According to r²SCAN+rVV10, the antipolar Pbca phase of Hf₀.₅Zr₀.₅O₂ with Sc and P substituted on 3.12% and 3.12% of the cation sites, respectively (stress-free, one quasi-random Hf15Zr15ScPO64 cell) (remark: not checked against measurements) has a computed bandgap energy (counting any defect levels) of 4.29 eV. According to r²SCAN+rVV10, the reaction Si-O + NH3 → Si-NH2 + H-O of one molecule with one Si-O bond in amorphous-phase Zn₂SiO₄ (at one 1.63 Å bond picked for a low transition state, with the attacked Si bonded to 4 O, and the leaving O to 1 Si and 2 Zn at angles of 112° and 141° to the bond) (remark: a learned potential made the glass; other bonds change too; includes a lasting rearrangement of the glass) has a zero-point vibrational energy correction for the pre-reactive complex with respect to the separated molecule and glass of 0.17 eV.